Simulation summary

Q: What does r2SCAN give for ScMgAl (P6_3/mmc)?
A: The unscreened free-electron (Drude) plasma energy is 3.09 eV, the lowest principal unscreened plasma frequency is 2.89 eV, the ħω of the lowest plasmon is 13.51 eV, the α_s (opaque sample) is 43 %, the luminous transmittance T_lum for a 10 nm thin film is 20 % and the hyperbolic window width is 0.00 eV.

Task: estimate the r2SCAN result for TiV2W2 (P2_1/m).
Answer: C11 291 GPa, C12 144 GPa, C13 141 GPa, C22 260 GPa, C23 160 GPa and C33 283 GPa

Q: What does r2SCAN give for Ba3Ga4Ge2 (C2/m)?
A: The shortest Ga–Ga distance is 2.47 Å, the shortest Ga–Ge bond length is 2.54 Å, the shortest Ba–Ga bond length is 3.52 Å and the shortest Ba–Ge bond length is 3.54 Å.

Q: What does r2SCAN give for VFe2 (I4/mmm)?
A: The V local moment is -1.38 μ_B and the Fe local moment is 2.64 μ_B.

Task: estimate the r2SCAN result for divanadium phosphide (P-62m).
Answer: product of resistivity and electron mean free path along the least favourable axis 65.4 ×10⁻¹⁶ Ω m²

Q: What does r2SCAN give for Y2Rh3Al (R-3m)?
A: The orbital-resolved DOS at E_F for Y 4d (eV⁻¹ per Y atom) is 0.34, the orbital-resolved DOS at E_F for Rh 4d (eV⁻¹ per Rh atom) is 0.30 and the orbital-resolved DOS at E_F for Al 3p (eV⁻¹ per Al atom) is 0.34.

Task: estimate the r2SCAN+rVV10 result for CaAu2GeSe4 (I222).
Answer: energy above the convex hull 68 meV atom⁻¹, atomisation energy per atom 3.74 eV per atom, ρ_calc 6.63 g/cc and formation energy E_f calculated with spin–orbit coupling (SOC) -0.638 eV per atom

Q: What does HSE06 give for calcium magnesium tungstate (C2/m)?
A: The calculated bandgap is 4.7 eV.

Q: What does r2SCAN+rVV10 shifted to the HSE06 gap give for Sr2Si2Se5 (P2_1/c)?
A: The principal refractive index at 589 nm (axis close to the bc-plane normal) is 2.59, the n_b(589 nm) is 2.64 and the index of refraction at 589 nm for light polarized 5° from the c-axis is 2.67.

Task: estimate the r2SCAN result for MgCuZn3 (Cmcm).
Answer: average Bader volume per Mg atom 6.6 Å^3, average Bader volume per Cu atom 15.6 Å^3 and average Bader volume per Zn atom 18.2 Å^3

Task: estimate the r2SCAN result for Ba2Pt4AgGe3 (P-4m2).
Answer: density of electronic states at ε_F 0.50 per eV per atom

Task: estimate the r2SCAN result for Ca2LaSbO6 (P2_1/c).
Answer: bulk modulus divided by modulus of rigidity 2.13, longitudinal wave speed c_L 6.41 km s⁻¹, transverse speed of sound 3.45 km s⁻¹, average speed of sound 3.85 km s⁻¹, θ_D 475 K and minimum lattice thermal conductivity 1.3 W/(m K)